Computed values

compound; system; functional; remark; activation barrier from the adsorbed reactant [eV]; energy of the transition state relative to the gas-phase reactant [eV]; energy of the transition state less that on the clean surface, both relative to the gas [eV]
reaction Ru(C2H5)Cp(CO)2* → RuCp(CO)2* + C2H5* on Ru(0001) precovered with 3.1 C2H5 per nm²; A = 1.59 nm²; r²SCAN+rVV10//rev-vdW-DF2; "the same calculation in rev-vdW-DF2 missed its lab check on clean surfaces' barriers; the barrier may be too high, as the path starts above the reactants' lowest state"; 0.95; -2.30; 0.61